First-principles data

[r2SCAN meta-GGA] L10 MnGa: bulk modulus B = 100 GPa
[r²SCAN+rVV10] ZnGa2SiS6 in Fdd2: mass density = 3.39 g/cm³, energy relative to competing phases = 22 meV/atom, E_coh = 3.93 eV atom⁻¹
[r²SCAN+U] CoMnBO5 in P63mc: mass density = 4.55 g/cm³, energy relative to competing phases = 250 meV/atom
[r2SCAN meta-GGA] Nd2ZrVO6 in P21/c: mass density = 6.70 g/cm³, energy relative to competing phases = 27 meV/atom
[r²SCAN+rVV10] CdPb2As2 in R-3m: bulk modulus B = 48 GPa
[r2SCAN meta-GGA] Li9Ca2AlNF13 in I4mm: modulus of elasticity = 140 GPa
[r2SCAN meta-GGA] NbRhGe in Pnma: heat of formation = -0.67 eV atom⁻¹
[r²SCAN+U] CeTm2O4 in C2/m (remark: 4f moments left out; the magnetic order is undecided): largest atomic magnetic moment = 0.94 μB, saturation magnetization = 0.00 T
[r2SCAN meta-GGA] Ta3N2 in P-31m: mean atomic volume = 12.2 Å³/atom
[r2SCAN meta-GGA] Ca5LaCo6N6(100) slab in P21/m: γ_surf = 1.44 J m-2
[r2SCAN meta-GGA] TcTe2O6 in I4cm: magnetic moment per atom = 0.00 μ_B/atom
[r²SCAN+U] Sr2ZnCoO4 in P21/c: magnetic moment per atom = 0.00 μ_B/atom
[r2SCAN meta-GGA] Mg4Sc5Ti3S16 in R-3m: mean atomic volume = 21.0 Å³/atom
[r²SCAN+U] Mg2FeGaMo2O8 in Imm2: magnetic moment per atom = 0.00 μ_B/atom
[r²SCAN+rVV10] Rh2SiSe5 in P2/m: calculated bandgap = 0.62 eV
[r²SCAN+rVV10] AlHTe in C2: magnetic moment per atom = 0.00 μ_B/atom